Simulation summary

Calculations on Mo-site-doped 2H-MoSe2 (P63/mmc) with an atomic ratio Ru/(Mo + Ru) of 4.17% (6.7×10²⁰ cm⁻³) (bulk layered crystal, periodic array of neutral dopants, at the undoped r2SCAN+rVV10 lattice, site symmetry mm2, no spin-orbit coupling) with r²SCAN on r²SCAN+rVV10 geometries (remark: not checked against measurements; another form is close in energy, and other methods may prefer it) yield a band velocity relative to the undoped band's (corrected for the array's band folding, conduction band, at the level that one electron per dopant would reach) of 0.99, a spectral weight kept by the unfolded band (conduction band, at the level that one electron per dopant would reach) of 75 %, a share of the band on Ru (conduction band, at the level that one electron per dopant would reach) of 2.8 % and a share of the band on the replaced atom before doping (conduction band, at the level that one electron per dopant would reach) of 3.1 %. Calculations on Si3Ge:Be (P-4m2, [Be] = 7.5×10²⁰ cm⁻³, 6.25% of Ge sites) (ordered alloy, periodic array of neutral dopants, at the undoped r2SCAN lattice, no spin-orbit coupling) with r²SCAN (remark: not checked against measurements) yield a band velocity relative to the undoped band's (corrected for the array's band folding, at the Fermi surface) of 0.98, a spectral weight kept by the unfolded band (at the Fermi surface) of 85 %, a share of the band on Be (at the Fermi surface) of 5.3 % and a share of the band on the replaced atom before doping (at the Fermi surface) of 2.1 %. With TASK on r²SCAN geometries, we obtain for Zn2SnO4 (P4122) with Ce replacing 6.25% of the Zn atoms, i.e. 1.5×10²¹ Ce atoms per cm³ (periodic array of neutral dopants, site beside 4 O, at the undoped r2SCAN lattice, site symmetry 2, no spin-orbit coupling) (remark: not checked against measurements) a band velocity relative to the undoped band's (corrected for the array's band folding, at the Fermi surface) of 0.97, a spectral weight kept by the unfolded band (at the Fermi surface) of 88 %, a share of the band on Ce (at the Fermi surface) of 4.0 % and a share of the band on the replaced atom before doping (at the Fermi surface) of 1.8 %. Calculations on α-Ga2O3 (R-3c) with Nb on 3.12% of the Ga sites (1.3×10²¹ cm⁻³) (periodic array of neutral dopants, at the undoped r2SCAN lattice, no spin-orbit coupling) with TASK on r²SCAN geometries (remark: not checked against measurements) yield a band velocity relative to the undoped band's (corrected for the array's band folding, conduction band, at the level that one electron per dopant would reach) of 0.99, a spectral weight kept by the unfolded band (conduction band, at the level that one electron per dopant would reach) of 96 %, a share of the band on Nb (conduction band, at the level that one electron per dopant would reach) of 0.8 % and a share of the band on the replaced atom before doping (conduction band, at the level that one electron per dopant would reach) of 1.7 %.